Computed values

Cd3MgS3Te (space group P3m1), at 4 gigapascals / PET-OMat-S+D3(BJ) (machine-learned potential) / average volume per atom: 25 Å^3/atom